Simulation summary

crystal & theory & metal–substrate distance [Å] \\
\hline
Cr (110)/LaPO$_4$ (001) (monazite structure) & r²SCAN+rVV10 & 1.58 \\
Pt(001) on BiOCl(001) (matlockite structure) & r²SCAN+rVV10 & 2.55 \\
Pt (001)/Zr-terminated SrZrO$_3$ (010) (orthorhombic perovskite structure) & r²SCAN+rVV10 & 2.07 \\
Ir (111)/ZrO$_2$ (001) (tetragonal zirconia structure) & r²SCAN+rVV10 & 1.99 \\
Ag (001)/Ti-terminated PbTiO$_3$ (100) (tetragonal perovskite structure) & r²SCAN+rVV10 & 2.40 \\
RuAl (110)/Hf-terminated SrHfO$_3$ (101) (orthorhombic perovskite structure) & r²SCAN+rVV10 & 2.05 \\
Ni(111) on Y2SiO5(−111) (X2 oxyorthosilicate structure) & r²SCAN+rVV10 & 1.75 \\
TiN (001)/AlN (10−10) (wurtzite structure) & r²SCAN+rVV10 & 2.16 \\
Rh (111)/Al$_2$O$_3$ (01−12) (corundum structure) & r²SCAN+rVV10 & 2.06 \\
Sn (100)/Si$_3$N$_4$ (10−10) (β-silicon nitride structure) & r²SCAN+rVV10 & 2.23 \\
Zn(0001) on ZnO(10−10) (wurtzite structure) & r²SCAN+rVV10 & 2.24 \\
Cr (110)/Ca-terminated CaTiO$_3$ (010) (orthorhombic perovskite structure) & r²SCAN+rVV10 & 1.22 \\